Relaxed structures from a DFT study of these cases:
- an As vacancy with added H near the interface of Al2O3 on cation-terminated In0.5Ga0.5As(001)
- an As vacancy near the interface of Al2O3 on cation-terminated In0.5Ga0.5As(001)

They can include metastable forms and reference structures, such as a clean host or a free molecule. Learned potentials proposed many of the starting structures, and made any amorphous part.

A periodic cell (Al58As47Ga28H3In28O98, charge +2), relaxed in r2SCAN:
262
Lattice="11.849 0 0 0 11.7451 0 0.4268 0.5867 31.418" pbc="T T T"
In 0.477 0.125 0.041
In 6.547 5.635 0.003
Ga 9.114 3.147 0.094
O 7.898 10.615 0.134
Ga 2.668 3.328 0.22
In 11.463 6.608 0.266
In 6.154 0.081 0.453
Ga 2.926 9.185 0.849
Ga 9.001 9.293 0.834
As 4.406 4.756 1.502
As 7.672 1.827 1.657
As 10.279 4.725 1.657
As 7.56 7.479 1.725
As 1.707 1.677 1.809
As 1.573 7.483 1.828
As 10.573 10.801 1.873
As 4.444 10.645 1.998
In 0.078 3.229 3.088
In 5.951 3.291 3.053
Ga 9.051 0.386 3.204
Ga 3.142 6.104 3.161
Ga 8.905 6.09 3.22
In 6.031 8.976 3.249
In 0.111 9.139 3.291
Ga 3.037 0.372 3.374
As 1.728 4.65 4.598
As 10.324 7.593 4.648
As 7.67 10.552 4.598
As 4.496 1.821 4.7
As 10.341 1.859 4.7
As 7.553 4.642 4.683
As 4.373 7.61 4.714
As 1.713 10.574 4.778
In 6.084 0.268 6.086
In 11.917 0.335 6.138
Ga 3.078 3.253 6.112
In 0.122 6.13 6.052
In 6.007 6.149 6.139
Ga 8.997 9.097 6.091
Ga 8.956 3.243 6.161
Ga 3.072 9.111 6.18
As 7.626 1.74 7.625
As 1.703 1.808 7.592
As 4.421 4.684 7.631
As 10.374 4.703 7.592
As 1.679 7.611 7.578
As 7.634 7.635 7.583
As 4.465 10.583 7.598
As 10.331 10.569 7.595
Ga 3.101 0.352 8.993
Ga 3.041 6.172 9.011
Ga 9.006 6.162 9.024
In 6.059 9.111 9.045
In 11.926 9.071 9.01
Ga 8.99 0.281 9.076
In 6.033 3.215 9.081
In 11.942 3.232 9.087
As 1.651 10.633 10.417
As 7.668 4.701 10.515
As 4.471 7.545 10.503
As 4.434 1.748 10.555
As 10.366 1.735 10.566
As 1.739 4.728 10.573
As 10.339 7.646 10.555
As 7.625 10.558 10.557
Ga 3.344 9.374 11.548
In 11.727 5.917 11.899
In 6.078 0.324 12.027
In 11.976 0.286 12.045
Ga 3.081 3.214 12.009
Ga 8.993 3.224 12.002
In 6.109 6.132 12.039
Ga 8.921 9.054 12.024
As 4.504 4.631 13.44
As 4.394 10.502 13.37
As 10.322 10.507 13.426
As 1.653 1.83 13.484
As 7.652 1.819 13.512
As 10.315 4.639 13.638
As 7.62 7.612 13.561
H 2.04 6.944 14.072
Ga 3.012 11.987 14.745
Ga 9 0.286 14.91
Ga 3.131 6.078 14.851
In 5.962 9.113 14.941
In 11.847 3.106 15.144
In 5.967 3.162 15.057
Ga 8.977 6.164 15.1
In 11.43 9.172 15.343
As 2.036 4.382 16.245
As 1.599 10.585 16.2
As 4.575 1.295 16.312
As 7.461 10.758 16.303
As 4.445 7.52 16.397
As 7.662 4.529 16.531
As 10.392 1.474 16.589
As 10.348 7.353 16.799
Ga 2.879 9.013 17.548
Ga 8.74 9.103 17.509
Ga 3.191 2.665 17.663
In 6.435 6.442 17.78
Ga 8.904 2.802 18.037
In 0.538 0.346 18.126
O 1.492 7.846 18.198
In 6.143 0.346 18.349
In 1.622 5.78 18.26
O 7.346 8.178 18.401
O 1.652 2.082 18.615
O 4.356 3.353 18.94
O 7.87 1.496 18.951
H 9.667 3.71 19.028
O 3.006 10.074 18.99
O 8.725 10.183 19.127
O 3.36 6.018 19.535
O 4.37 0.753 19.6
Al 0.93 8.411 19.745
O 5.802 10.328 19.712
O 0.799 4.644 19.805
Al 4.627 4.829 19.81
O 6.055 5.878 19.782
Al 7.239 9.313 19.784
O 11.28 9.274 19.822
O 11.679 11.714 20.018
Al 1.191 2.937 20.106
Al 4.076 10.819 20.134
Al 10.139 10.688 20.152
Al 4.426 2.257 20.621
O 11.909 7.105 20.672
Al 8.035 1.499 20.78
O 11.489 2.522 20.809
O 6.311 2.244 20.914
O 2.307 8.358 20.88
O 9.599 0.54 21.12
O 2.645 2.939 21.102
Al 3.143 6.863 21.063
O 7.21 8.232 21.215
Al 0.489 5.552 21.282
O 4.777 4.051 21.39
Al 6.242 6.726 21.37
O 8.594 3.13 21.514
Al 10.901 8.438 21.467
O 9.517 9.675 21.515
Al 11.441 0.871 21.67
O 3.234 10.648 21.784
Al 10.323 3.313 21.943
Al 6.775 3.702 21.947
O 7.367 11.941 21.931
O 2.172 5.678 21.992
O 4.603 6.944 21.984
O 4.342 1.211 22.192
O 10.954 4.96 22.206
O 1.279 0.946 22.391
O 6.961 5.458 22.371
Al 2.174 9.298 22.413
Al 3.099 4.089 22.459
O 9.84 7.444 22.505
O 0.346 9.151 22.499
Al 8.43 8.614 22.565
Al 6.015 1.089 22.651
Al 8.998 11.485 22.822
Al 2.9 12.112 22.832
O 10.876 11.484 23.068
O 11.043 2.339 23.236
O 6.546 2.707 23.385
Al 10.271 6.063 23.499
O 1.616 3.776 23.6
O 2.88 8.107 23.58
O 4.182 4.759 23.716
O 8.528 10.002 23.746
Al 1.079 2.078 23.803
Al 11.852 10.289 23.848
O 8.854 1.192 23.946
Al 3.811 6.567 23.852
O 7.587 7.715 23.876
O 1.842 10.368 24.049
Al 7.258 6.015 24.077
O 8.954 5.201 24.247
O 6.192 0.468 24.398
O 2.822 1.314 24.361
O 11.765 6.386 24.418
Al 7.357 1.783 24.632
Al 1.19 5.131 24.734
O 5.307 6.824 24.736
Al 10.335 1.681 24.892
Al 2.426 8.989 25.062
O 12.114 1.453 25.23
O 2.638 5.972 25.247
Al 8.177 8.953 25.153
O 11.042 9.576 25.234
Al 5.066 4.615 25.252
O 6.817 4.784 25.263
O 6.367 9.555 25.428
O 9.49 7.58 25.562
Al 8.561 4.149 25.713
Al 11.42 7.794 25.705
O 10.263 3.368 25.766
Al 3.708 1.457 25.896
Al 5.417 8.164 25.911
Al 6.09 11.231 25.875
O 4.655 3.008 25.979
O 7.854 2.532 26.094
O 1.267 8.331 26.186
O 3.744 8.76 26.186
O 9.764 0.505 26.268
O 1.057 4.315 26.306
O 4.582 11.802 26.558
O 8.612 9.707 26.736
Al 10.301 10.518 26.711
Al 0.752 1.057 26.847
O 4.551 5.352 26.897
Al 2.641 5.112 27.027
O 11.166 6.577 27.043
O 2.408 1.494 27.132
Al 11.435 3.676 27.086
Al 9.4 6.655 27.063
O 6.609 7.466 27.08
O 12.108 11.183 27.062
O 6.959 12.063 27.217
O 8.759 5.038 27.261
Al 8.48 1.271 27.372
Al 2.617 8.11 27.575
Al 4.878 3.662 27.748
O 11.564 2.082 27.869
O 1.941 6.468 27.974
Al 5.626 6.328 28.117
Al 7.654 8.827 28.064
O 3.122 3.816 28.214
O 10.842 9.45 28.216
Al 12.132 6.216 28.442
O 4.194 7.572 28.374
Al 5.429 12.114 28.369
O 4.931 2.098 28.49
O 6.298 4.609 28.469
O 8.889 7.456 28.483
O 6.086 9.706 28.459
O 8.852 2.657 28.556
Al 12.224 10.426 28.622
Al 8.044 4.212 28.721
O 11.767 4.506 28.681
O 1.974 9.531 28.675
Al 3.097 1.957 28.764
O 9.249 12.035 28.811
Al 10.546 1.437 29.22
O 3.725 11.907 29.158
Al 5.202 8.561 29.428
Al 10.02 8.473 29.47
O 8.459 9.489 29.555
O 6.19 7.106 29.74
O 11.455 7.184 29.681
O 11.756 11.79 29.713
Al 3.033 10.473 29.756
Al 8.088 11.152 29.79
O 6.535 12.028 29.838
O 1.74 2.15 29.927
Al 0.648 3.551 30.016
O 8.342 4.75 30.436
O 10.906 2.692 30.574
O 4.182 9.373 30.581
H 4.152 3.288 30.679
O 1.493 4.672 31.068
O 10.497 8.819 31.189
O 2.141 10.779 31.243

A periodic cell (Al58As47Ga28H3In28O98), relaxed in r2SCAN:
262
Lattice="11.849 0 0 0 11.7451 0 0.4268 0.5867 31.418" pbc="T T T"
In 6.53 5.651 0.026
In 0.469 0.136 0.065
Ga 9.1 3.161 0.106
O 7.881 10.621 0.14
Ga 2.667 3.344 0.252
In 11.437 6.631 0.285
In 6.139 0.092 0.465
Ga 2.912 9.201 0.863
Ga 8.982 9.303 0.858
As 4.387 4.78 1.526
As 7.65 1.849 1.667
As 10.255 4.743 1.672
As 7.534 7.501 1.749
As 1.683 1.7 1.831
As 1.545 7.515 1.849
As 10.552 10.817 1.887
As 4.421 10.667 2.014
In 0.055 3.254 3.129
In 5.931 3.313 3.094
Ga 9.031 0.409 3.23
Ga 3.109 6.128 3.194
Ga 8.882 6.115 3.255
In 6.003 9 3.289
In 0.088 9.173 3.34
Ga 3.01 0.391 3.408
As 1.699 4.679 4.631
As 7.643 10.584 4.618
As 4.462 1.847 4.731
As 10.313 1.885 4.726
As 7.521 4.678 4.717
As 4.331 7.639 4.74
As 10.301 7.617 4.678
As 1.677 10.619 4.828
In 6.053 0.294 6.128
In 0.101 6.164 6.114
Ga 8.965 9.127 6.128
In 11.895 0.398 6.219
Ga 3.043 3.276 6.171
Ga 8.937 3.28 6.202
In 5.956 6.178 6.193
Ga 3.021 9.13 6.236
As 7.594 1.78 7.644
As 10.351 4.733 7.632
As 1.649 7.634 7.646
As 7.594 7.667 7.602
As 4.418 10.618 7.625
As 10.305 10.596 7.618
As 1.646 1.9 7.685
As 4.366 4.717 7.684
Ga 3.05 0.39 9.04
Ga 8.968 0.324 9.099
In 5.995 3.244 9.127
Ga 2.958 6.151 9.135
Ga 8.989 6.208 9.067
In 6.016 9.138 9.075
In 11.84 9.06 9.085
In 11.942 3.394 9.257
As 1.613 10.641 10.436
As 7.654 4.718 10.527
As 4.454 7.551 10.533
As 7.568 10.619 10.55
As 4.367 1.804 10.591
As 10.356 1.767 10.576
As 10.306 7.601 10.608
As 1.586 4.953 10.819
Ga 3.309 9.377 11.573
In 6.038 0.373 12.048
Ga 2.999 3.306 12.036
Ga 9.017 3.27 12.031
Ga 8.918 9.112 11.97
In 11.921 0.281 12.08
In 6.121 6.153 12.076
In 11.953 6.623 12.512
As 4.404 10.491 13.376
As 1.658 1.803 13.497
As 7.686 1.801 13.506
As 4.566 4.585 13.46
As 10.385 4.696 13.544
As 10.31 10.482 13.452
As 7.674 7.61 13.561
H 2.363 7.022 14.17
In 11.676 8.596 14.711
Ga 2.961 11.894 14.774
Ga 3.316 6.056 14.932
In 5.993 9.077 14.923
Ga 9.032 11.994 14.901
In 5.993 3.081 15.054
In 11.814 3.122 15.079
Ga 9.039 6.074 15.098
As 1.481 10.396 16.036
As 2.054 4.357 16.21
As 4.555 1.239 16.303
As 7.497 10.713 16.296
As 7.676 4.464 16.525
As 4.536 7.531 16.491
As 10.424 1.458 16.566
As 10.43 7.35 16.701
Ga 2.857 9.035 17.488
Ga 8.833 9.056 17.454
Ga 3.185 2.646 17.628
In 6.52 6.398 17.774
Ga 8.925 2.767 18.006
In 0.574 11.992 18.029
In 1.613 5.762 18.208
O 1.533 7.82 18.197
In 6.162 12.04 18.291
O 7.461 8.112 18.394
O 1.667 2.01 18.597
O 7.872 1.466 18.937
O 4.355 3.314 18.934
H 9.673 3.648 19.038
O 2.918 10.102 18.961
O 8.746 10.162 19.103
O 3.365 5.983 19.519
O 4.417 0.71 19.608
Al 0.971 8.409 19.724
Al 7.261 9.271 19.727
O 5.781 10.236 19.659
O 0.818 4.609 19.779
Al 4.639 4.803 19.779
O 6.072 5.847 19.783
O 11.307 9.248 19.822
O 11.686 11.689 19.959
Al 1.206 2.897 20.066
Al 10.152 10.659 20.113
Al 4.067 10.779 20.087
Al 4.438 2.234 20.589
Al 8.05 1.483 20.748
O 11.951 7.092 20.67
O 11.516 2.491 20.815
O 6.325 2.232 20.911
O 2.343 8.349 20.875
Al 3.162 6.84 21.033
O 9.618 0.522 21.1
O 2.651 2.912 21.087
Al 0.516 5.525 21.247
O 7.227 8.216 21.196
Al 6.253 6.712 21.35
O 4.784 4.038 21.373
Al 10.929 8.421 21.449
O 8.612 3.111 21.506
O 9.545 9.663 21.506
Al 11.469 0.817 21.596
O 3.243 10.643 21.77
Al 10.344 3.287 21.93
Al 6.789 3.692 21.926
O 7.386 11.934 21.919
O 2.192 5.661 21.981
O 4.614 6.934 21.977
O 4.355 1.22 22.191
O 10.976 4.942 22.177
O 1.282 0.927 22.378
Al 3.12 4.068 22.435
O 6.979 5.448 22.359
Al 2.194 9.288 22.403
O 9.857 7.429 22.491
Al 8.446 8.604 22.54
O 0.365 9.135 22.497
Al 6.033 1.093 22.623
Al 9.022 11.473 22.793
Al 2.915 12.117 22.808
O 10.9 11.48 23.041
O 11.052 2.373 23.268
O 6.569 2.707 23.373
Al 10.298 6.037 23.465
O 1.634 3.762 23.592
O 2.893 8.103 23.579
O 4.192 4.754 23.702
O 8.541 9.993 23.727
Al 1.064 2.071 23.78
Al 3.818 6.559 23.817
Al 11.866 10.283 23.833
O 8.878 1.171 23.939
O 7.594 7.708 23.863
O 1.849 10.357 24.05
Al 7.298 6.001 24.053
O 8.979 5.194 24.238
O 2.826 1.307 24.349
O 6.209 0.466 24.384
O 11.769 6.372 24.415
Al 7.38 1.775 24.607
Al 1.201 5.115 24.719
O 5.293 6.815 24.738
Al 10.344 1.689 24.891
Al 2.43 8.979 25.057
Al 8.181 8.954 25.135
O 12.121 1.444 25.226
Al 5.071 4.653 25.246
O 2.644 5.96 25.237
O 11.05 9.578 25.226
O 6.83 4.798 25.257
O 6.365 9.557 25.418
O 9.489 7.588 25.565
Al 8.567 4.151 25.714
Al 11.419 7.788 25.695
O 10.265 3.37 25.784
Al 3.712 1.474 25.88
Al 5.414 8.163 25.899
Al 6.097 11.24 25.864
O 4.652 3.034 25.971
O 7.86 2.53 26.072
O 1.267 8.325 26.182
O 3.743 8.761 26.191
O 9.77 0.511 26.276
O 1.058 4.316 26.302
O 4.591 11.82 26.545
O 8.61 9.716 26.72
Al 10.305 10.521 26.7
Al 0.759 1.06 26.842
O 4.549 5.371 26.902
Al 2.639 5.119 27.017
O 11.164 6.583 27.047
O 2.413 1.505 27.123
Al 11.442 3.681 27.092
Al 9.398 6.667 27.065
O 6.596 7.479 27.084
O 12.115 11.186 27.064
O 6.964 12.067 27.216
O 8.75 5.053 27.259
Al 8.482 1.286 27.373
Al 2.616 8.117 27.578
Al 4.875 3.675 27.741
O 11.569 2.083 27.87
O 1.936 6.473 27.971
Al 5.617 6.343 28.128
Al 7.644 8.847 28.053
O 3.12 3.826 28.209
O 10.837 9.463 28.215
O 4.183 7.581 28.391
Al 5.43 12.123 28.363
O 4.929 2.108 28.482
O 8.827 2.677 28.543
O 6.288 4.624 28.471
Al 12.128 6.227 28.45
O 8.881 7.474 28.479
O 6.071 9.718 28.454
Al 12.223 10.432 28.625
Al 8.034 4.231 28.724
O 11.771 4.514 28.685
O 1.972 9.538 28.679
Al 3.094 1.969 28.76
O 9.248 12.061 28.827
O 3.723 11.914 29.147
Al 10.566 1.434 29.23
Al 5.197 8.575 29.436
Al 10.007 8.491 29.471
O 8.449 9.513 29.537
O 6.187 7.121 29.749
O 11.451 7.202 29.686
O 11.76 11.792 29.72
Al 3.031 10.485 29.761
Al 8.083 11.173 29.798
O 6.526 12.042 29.841
O 1.733 2.153 29.92
Al 0.65 3.558 30.026
O 8.335 4.768 30.437
O 10.901 2.701 30.572
O 4.179 9.389 30.59
H 4.135 3.289 30.698
O 1.496 4.68 31.07
O 10.468 8.834 31.19
O 2.137 10.796 31.241

A periodic cell (Al58As47Ga28H3In28O98, charge +2), relaxed in r2SCAN:
262
Lattice="11.849 0 0 0 11.7451 0 0.4268 0.5867 31.418" pbc="T T T"
In 0.484 0.117 0.047
In 6.554 5.64 0.006
Ga 9.12 3.147 0.096
O 7.901 10.609 0.133
Ga 2.676 3.331 0.23
In 11.456 6.627 0.272
In 6.16 0.084 0.446
Ga 9.007 9.297 0.847
Ga 2.941 9.191 0.857
As 4.401 4.78 1.508
As 7.665 1.842 1.659
As 10.273 4.742 1.661
As 7.554 7.495 1.734
As 1.698 1.692 1.818
As 1.565 7.508 1.841
As 10.57 10.819 1.882
As 4.443 10.671 2.003
In 0.078 3.258 3.097
In 5.947 3.317 3.061
Ga 9.047 0.414 3.212
Ga 3.136 6.131 3.173
Ga 8.902 6.115 3.231
In 6.03 9.005 3.257
In 0.113 9.173 3.312
Ga 3.033 0.4 3.384
As 1.713 4.69 4.613
As 7.659 10.59 4.608
As 4.48 1.861 4.713
As 10.33 1.901 4.707
As 7.538 4.681 4.696
As 10.316 7.63 4.66
As 4.36 7.654 4.724
As 1.701 10.625 4.802
In 6.073 0.314 6.095
Ga 3.063 3.298 6.13
In 0.115 6.179 6.076
Ga 8.989 9.141 6.102
In 11.914 0.404 6.164
Ga 8.95 3.292 6.172
In 5.994 6.199 6.154
Ga 3.058 9.155 6.198
As 7.609 1.798 7.631
As 1.67 1.903 7.637
As 4.393 4.745 7.646
As 10.354 4.761 7.614
As 1.671 7.663 7.605
As 7.624 7.685 7.597
As 4.44 10.648 7.613
As 10.321 10.626 7.598
Ga 3.072 0.426 9.004
In 11.901 9.124 9.023
In 6.046 9.172 9.041
Ga 8.983 0.347 9.072
In 6.015 3.281 9.079
Ga 3.011 6.211 9.057
Ga 8.998 6.223 9.055
In 11.938 3.366 9.163
As 1.626 10.703 10.426
As 7.633 4.764 10.533
As 4.461 7.609 10.514
As 7.6 10.637 10.544
As 4.393 1.847 10.564
As 10.353 1.806 10.566
As 10.335 7.693 10.567
As 1.654 4.91 10.689
Ga 3.328 9.446 11.536
In 6.055 0.411 12
Ga 2.998 3.306 11.997
Ga 8.998 3.307 11.995
Ga 8.938 9.148 11.977
In 11.933 0.344 12.057
In 6.113 6.238 12.064
In 11.853 6.339 12.214
As 4.404 10.565 13.349
As 4.488 4.686 13.447
As 10.312 10.552 13.449
As 1.652 1.881 13.483
As 7.663 1.86 13.486
As 10.333 4.717 13.583
H 0.561 7.649 13.585
As 7.7 7.653 13.553
Ga 3.023 0.292 14.729
In 6.039 9.178 14.844
Ga 8.992 0.317 14.899
In 5.987 3.164 15.04
In 11.62 8.902 14.998
In 11.859 3.203 15.079
Ga 9.026 6.153 15.121
Ga 3.455 5.805 15.284
As 1.544 10.617 16.072
As 4.517 1.391 16.318
As 7.467 10.787 16.306
As 4.559 7.642 16.409
As 10.367 1.581 16.524
As 7.662 4.536 16.525
As 1.814 4.577 16.491
As 10.41 7.401 16.758
Ga 2.887 9.119 17.383
Ga 8.786 9.116 17.472
Ga 3.1 2.754 17.671
In 6.488 6.427 17.815
In 0.417 0.41 18.013
Ga 8.885 2.821 18.049
O 1.56 8.029 18.133
In 6.12 0.364 18.319
O 7.395 8.173 18.365
In 1.207 6.045 18.538
O 1.628 2.034 18.616
O 7.872 1.479 18.935
O 4.318 3.345 18.941
O 2.791 10.093 19.045
H 9.639 3.723 19.051
O 8.755 10.173 19.098
O 3.24 6.004 19.548
O 4.364 0.716 19.586
Al 1.365 9.003 19.588
O 5.737 10.247 19.646
Al 4.533 4.84 19.807
O 5.975 5.886 19.772
Al 7.243 9.292 19.753
O 11.507 9.291 19.801
O 0.773 4.521 19.876
O 11.677 11.72 19.947
Al 1.179 2.842 20.137
Al 10.203 10.605 20.124
Al 4.048 10.802 20.137
O 11.98 6.938 20.524
Al 4.421 2.241 20.607
Al 8.038 1.455 20.764
O 11.463 2.445 20.832
O 6.306 2.22 20.889
O 2.352 8.367 20.918
O 9.593 0.45 21.117
O 2.643 2.871 21.121
Al 3.09 6.828 21.085
O 7.219 8.196 21.176
Al 0.489 5.461 21.334
Al 11.064 8.296 21.324
O 4.752 4.027 21.374
Al 6.218 6.71 21.368
O 9.624 9.485 21.379
O 8.597 3.07 21.515
Al 11.434 0.803 21.655
O 3.225 10.628 21.784
Al 6.768 3.667 21.93
O 7.36 11.91 21.919
Al 10.319 3.251 21.97
O 4.576 6.896 21.987
O 2.166 5.635 22.051
O 4.35 1.176 22.177
O 10.967 4.874 22.265
O 6.953 5.423 22.343
O 1.271 0.897 22.387
O 9.944 7.354 22.445
Al 3.104 4.04 22.472
Al 8.54 8.522 22.478
O 0.384 9.052 22.495
Al 2.198 9.259 22.468
Al 6.016 1.055 22.65
Al 8.999 11.477 22.822
Al 2.904 12.099 22.822
O 10.881 11.406 23.029
O 11.038 2.277 23.262
O 6.548 2.671 23.371
Al 10.288 6.017 23.517
O 1.623 3.718 23.612
O 2.912 8.073 23.613
O 8.585 9.936 23.649
O 4.198 4.71 23.723
Al 1.064 2.028 23.806
Al 3.829 6.521 23.844
O 7.646 7.663 23.808
Al 11.839 10.198 23.815
O 8.856 1.15 23.958
Al 7.263 5.977 24.054
O 1.832 10.314 24.058
O 8.954 5.154 24.238
O 2.827 1.272 24.359
O 11.784 6.338 24.438
O 6.2 12.18 24.393
Al 7.355 1.757 24.631
Al 1.208 5.085 24.738
O 5.338 6.799 24.708
Al 10.336 1.655 24.919
Al 8.206 8.915 25.084
Al 2.437 8.953 25.088
O 12.116 1.417 25.245
O 11.051 9.529 25.232
Al 5.075 4.569 25.258
O 6.821 4.75 25.252
O 2.657 5.926 25.251
O 6.389 9.519 25.379
O 9.505 7.531 25.535
Al 8.563 4.123 25.714
Al 11.437 7.748 25.706
O 10.267 3.341 25.78
Al 3.715 1.419 25.896
Al 5.432 8.137 25.886
Al 6.105 11.19 25.87
O 4.666 2.968 25.984
O 7.861 2.503 26.09
O 1.277 8.293 26.206
O 3.762 8.722 26.204
O 1.068 4.28 26.316
O 9.769 12.22 26.278
O 4.593 11.762 26.548
O 8.618 9.671 26.685
Al 10.311 10.482 26.7
Al 0.76 1.025 26.857
O 4.562 5.322 26.896
Al 2.648 5.081 27.033
O 2.417 1.464 27.132
Al 11.444 3.65 27.095
Al 9.402 6.633 27.053
O 11.167 6.552 27.054
O 6.599 7.446 27.074
O 12.118 11.149 27.065
O 6.969 12.03 27.211
O 8.753 5.02 27.258
Al 8.483 1.25 27.38
Al 2.624 8.074 27.595
Al 4.888 3.632 27.756
O 11.572 2.055 27.877
O 1.942 6.432 27.985
Al 7.648 8.815 28.03
Al 5.626 6.308 28.122
O 3.134 3.786 28.218
O 10.834 9.435 28.215
O 4.189 7.535 28.403
O 6.067 9.693 28.423
Al 5.433 12.071 28.362
O 4.94 2.062 28.49
O 6.298 4.59 28.48
Al 12.131 6.194 28.456
O 8.884 7.447 28.463
O 8.846 2.643 28.556
Al 12.223 10.399 28.629
Al 8.046 4.2 28.725
O 11.768 4.483 28.689
O 1.972 9.499 28.69
Al 3.106 1.928 28.764
O 9.252 12.024 28.822
O 3.725 11.878 29.149
Al 10.557 1.414 29.231
Al 5.208 8.55 29.424
Al 10.004 8.46 29.463
O 8.44 9.476 29.529
O 6.211 7.104 29.735
O 11.446 7.171 29.686
O 11.762 11.767 29.72
Al 3.033 10.45 29.761
Al 8.091 11.137 29.792
O 6.532 11.997 29.837
O 1.749 2.129 29.93
Al 0.657 3.532 30.022
O 8.351 4.749 30.435
O 10.912 2.676 30.581
O 4.196 9.365 30.587
H 4.166 3.286 30.697
O 1.5 4.661 31.066
O 10.484 8.825 31.179
O 2.15 10.774 31.248
